* LaHfPd2Ga2 (P-3m1): MACE-MPA-0 (machine-learned potential) bulk modulus 86 GPa
* SrAuZnGa (R3m): MACE-MPA-0 (machine-learned potential) bulk modulus 46 GPa
* MgYScAl (F-43m): SevenNet-0 (machine-learned potential) bulk modulus 62 GPa
* WMoRu5Rh (Amm2): DFT-PBEsol bulk modulus 331 GPa
* PbSi2Ge (Cm): DFT-PBEsol bulk modulus 59 GPa
* La2ZrInO (P4/mmm): MACE-MPA-0 (machine-learned potential) bulk modulus 76 GPa
* Hf3CO2 (Immm): MACE-MPA-0 (machine-learned potential) (remark: doubtful: the cell is unstable against strain in DFT) bulk modulus 202 GPa
* MgCdSe2 (Cm): PET-OMAD-S (machine-learned potential) bulk modulus 47 GPa
* Li2GaScO4 (P2/m): hybrid DFT (HSE06) bulk modulus 127 GPa
* LaPt2Si (R-3m): PET-OMAD-S (machine-learned potential) bulk modulus 121 GPa
* Ta4GaC2As (P-6m2): DFT-PBEsol bulk modulus 220 GPa
* YNiHgSi2 (I-4m2): MACE-MPA-0 (machine-learned potential) bulk modulus 100 GPa
* Rb6Au4BrCl (I4/mmm): hybrid DFT (HSE06) bulk modulus 13 GPa
* Y3S2 (R-3m): PET-OMat-S (machine-learned potential) bulk modulus 70 GPa
* Lu3H3I2ClBr3 (Cm): rVV10 bulk modulus 30 GPa
* K2Mg2PAs (P4mm): PET-MAD-S 1.6 (machine-learned potential) bulk modulus 31 GPa
* RhPd2Sn (P4/mmm): DFT-PBEsol bulk modulus 196 GPa
* CaMg3Te4 (Pm-3m): PET-OMAD-S (machine-learned potential) bulk modulus 43 GPa
* SrPb2SnTe4 (P4/mmm): DFT-PBEsol bulk modulus 42 GPa
* TiTaSi3C5 (P3m1): DFT-PBEsol bulk modulus 201 GPa
* Sr2BiSbO6 (C2/m): MACE-MPA-0 (machine-learned potential) bulk modulus 119 GPa
* MgY2ScAs (P4/mmm): SevenNet-0 (machine-learned potential) bulk modulus 49 GPa
* SrPdNiZn (R3m): DFT-PBEsol bulk modulus 67 GPa
* LaIrCo2 (C2/m): SevenNet-0 (machine-learned potential) bulk modulus 107 GPa